C16H8N2 (P-1), under 0.5 GPa pressure; rVV10; calculated smallest direct gap 1.385 eV
MgV2O5 (Cmcm), +2.4% [001] uniaxial strain, lateral dimensions fixed; hybrid DFT (HSE06); largest spin moment on one atom 1.033 μB
V4TaC5 (I4/m); AM05; density of states within about 0.2 eV of the Fermi level 0.560 states/eV per atom
In2Ga5P7 (R3m), +3% uniaxial deformation along [0001]; DFT (PBEsol); calculated band gap 0.64 eV
Ba4TeSI2 (P-1); hybrid DFT (HSE06); density of states within about 0.4 eV of the Fermi level 0.386 states/eV per atom
CdRhBr6 (R-3); SevenNet-0 (machine-learned potential); elastic constant C44 7.09 GPa; Poisson's ratio (Hill average) 0.325; longitudinal speed of sound in a polycrystal 2.380 km/s; transverse speed of sound in a polycrystal 1.211 km/s; elastic Debye temperature 130.8 K
Hf2Zr2S7Se (P3m1), +2% [0001] uniaxial strain, lateral dimensions fixed; HSE12; calculated band gap 1.42 eV
Ca3IrO6 (Fm-3m); DFT (r2SCAN); energy of formation -2.12 eV per atom
TiAl2 (I41/amd), -2.4% biaxial strain in the (100) plane, other dimensions held; DFT (r2SCAN); density of states within about 0.4 eV of the Fermi level 0.395 states/eV per atom; energy relative to the unstrained cell 17.77 meV/atom; mean in-plane stress, positive in tension -7.690 GPa
Ga7N6Sb (R3m); DFT (r2SCAN); density 5.971 g/cm³; mean distance to the nearest neighbour 2.006 Å; lattice constant a 3.181 Å; lattice constant c 66.07 Å; mean distance from the N site to its 4 nearest neighbours 1.952 Å
Sc8Ge4P (R-3m), under 5 GPa pressure; DFT (PBEsol); volume 19.9 Å³ per atom
Ge2Bi2Se5, two-dimensional (2D) nanosheet; DFT (r2SCAN); electron affinity 4.76 eV